Calculated properties

crystal, space group, case, functional, result, measured
Na2PdO3, C2/m, -, MACE-MPA-0 (machine-learned potential), shear modulus (Hill average) 51.51 GPa; Young's modulus (Hill average) 129.0 GPa; Poisson's ratio (Hill average) 0.252; longitudinal speed of sound in a polycrystal 5.717 km/s; transverse speed of sound in a polycrystal 3.291 km/s; elastic Debye temperature 479.8 K, -
orthorhombic ordered Mg₀.₂Zn₀.₈S₀.₆Se₀.₄, "Imm2, orthorhombic", -, r2SCAN, shear modulus (Hill average) 29.23 GPa; Young's modulus (Hill average) 76.82 GPa; Poisson's ratio (Hill average) 0.314; longitudinal speed of sound in a polycrystal 5.074 km/s; transverse speed of sound in a polycrystal 2.642 km/s, -
monoclinic ordered ZnS₀.₇₅Te₀.₂₅, "Pm, monoclinic", -, PET-OMat-S (machine-learned potential), shear modulus (Hill average) 28.09 GPa; Young's modulus (Hill average) 72.64 GPa; Poisson's ratio (Hill average) 0.293; longitudinal speed of sound in a polycrystal 4.618 km/s; transverse speed of sound in a polycrystal 2.499 km/s; elastic Debye temperature 294.6 K, -
tetragonal Ir₈Mn, "I4/mmm, tetragonal", -, PET-OMat-S (machine-learned potential), shear modulus (Hill average) 197.9 GPa; Young's modulus (Hill average) 475.8 GPa; elastic constant C11 567.2 GPa; elastic constant C12 80.16 GPa; elastic constant C13 162.4 GPa; elastic constant C33 453.4 GPa, -
orthorhombic In₆CuCo₅, "Cmmm, orthorhombic", -, SevenNet-0 (machine-learned potential), shear modulus (Hill average) 19.99 GPa; Young's modulus (Hill average) 56.89 GPa; Poisson's ratio (Hill average) 0.423; longitudinal speed of sound in a polycrystal 4.007 km/s; transverse speed of sound in a polycrystal 1.465 km/s; elastic Debye temperature 198.4 K, -
rhombohedral cadmium(II) selenide, "R3̄m, rhombohedral", on the lattice of CdTe, PET-OMat-S+D3(BJ) (machine-learned potential), shear modulus (Hill average) 6.08 GPa; Young's modulus (Hill average) 13.93 GPa; elastic constant C11 41.75 GPa; elastic constant C12 11.07 GPa; elastic constant C13 -2.41 GPa; elastic constant C33 2.91 GPa, "unstrained CdSe (P63mc): shear modulus 15 GPa (polycrystal, 298 K), Young's modulus 42 GPa"
cubic InNb₁₅, "Pm3̄m, cubic", -, PET-OMat-S (machine-learned potential), shear modulus (Hill average) 18.99 GPa; Young's modulus (Hill average) 54.80 GPa; elastic constant C11 218.5 GPa; elastic constant C12 129.9 GPa; elastic constant C44 9.88 GPa; Poisson's ratio (Hill average) 0.443, -
TiNb2C2, P4/mbm, -, PET-OMat-S (machine-learned potential), shear modulus (Hill average) 130.5 GPa; Young's modulus (Hill average) 330.6 GPa; elastic constant C11 406.8 GPa; elastic constant C12 133.2 GPa; elastic constant C13 155.6 GPa; elastic constant C33 425.5 GPa, -
tetragonal magnesium orthogermanate, "I4̄2d, tetragonal", -, r2SCAN, shear modulus (Hill average) 40.27 GPa; Young's modulus (Hill average) 106.8 GPa; elastic constant C11 124.5 GPa; elastic constant C12 91.78 GPa; elastic constant C13 84.20 GPa, "Mg2GeO4 (spinel, Fd-3m): shear modulus 110 GPa (single crystal, 298 K)"
tetragonal Ni₂PdLu₃, "P4/mmm, tetragonal", -, MACE-MPA-0 (machine-learned potential), shear modulus (Hill average) 36.13 GPa; Young's modulus (Hill average) 96.05 GPa; elastic constant C11 152.8 GPa; elastic constant C12 62.64 GPa; elastic constant C13 66.08 GPa; elastic constant C33 148.8 GPa, -
ZrV2Ti3Ge2Si, Amm2, -, MACE-MPA-0 (machine-learned potential), shear modulus (Hill average) 67.19 GPa; Young's modulus (Hill average) 174.5 GPa; Poisson's ratio (Hill average) 0.299; longitudinal speed of sound in a polycrystal 6.318 km/s; transverse speed of sound in a polycrystal 3.385 km/s; elastic Debye temperature 446.2 K, -
tetragonal FeMoTi₆, "I4/mmm, tetragonal", -, EAM (force field), shear modulus (Hill average) 41.13 GPa; Young's modulus (Hill average) 111.5 GPa; elastic constant C11 218.8 GPa; elastic constant C12 47.47 GPa; elastic constant C13 120.6 GPa; elastic constant C33 138.3 GPa, -
rhombohedral Pd₈PtMg₃, "R3̄m, rhombohedral", -, PET-OMAD-S (machine-learned potential), shear modulus (Hill average) 40.43 GPa; Young's modulus (Hill average) 110.9 GPa; elastic constant C11 216.7 GPa; elastic constant C12 113.1 GPa; elastic constant C13 94.63 GPa; elastic constant C33 257.6 GPa, -
orthorhombic Cu₃AgPd₂, "Fddd, orthorhombic", -, EAM (force field), shear modulus (Hill average) 33.56 GPa; Young's modulus (Hill average) 93.37 GPa; energy relative to the I4/mmm structure -10.14 meV/atom; Poisson's ratio (Hill average) 0.391; longitudinal speed of sound in a polycrystal 4.295 km/s; transverse speed of sound in a polycrystal 1.815 km/s, -
rhombohedral GaY₂Sc₂N₅, "R3̄m, rhombohedral", -, PBEsol, shear modulus (Hill average) 99.31 GPa; Young's modulus (Hill average) 254.0 GPa; elastic constant C11 341.7 GPa; elastic constant C12 133.2 GPa; elastic constant C13 97.90 GPa, -
zinc-blende TiC, F-43m, -, GFN1-xTB (tight binding), shear modulus (Hill average) 41.42 GPa; Young's modulus (Hill average) 115.6 GPa; energy relative to the rocksalt structure 275.7 meV/atom; Poisson's ratio (Hill average) 0.395; longitudinal speed of sound in a polycrystal 7.581 km/s; transverse speed of sound in a polycrystal 3.158 km/s, "TiC (Fm-3m): Young's modulus 440 GPa, longitudinal speed of sound 10.09 km/s (ceramic, 96% dense, pulse-echo ultrasonic), transverse speed of sound 6.1 km/s (ceramic, 96% dense, pulse-echo ultrasonic); TiC (NaCl type, Fm-3m): Poisson's ratio 0.191 (293 K); TiC (cubic, Fm-3m): shear modulus 182 GPa (293 K, polycrystal average from single-crystal data)"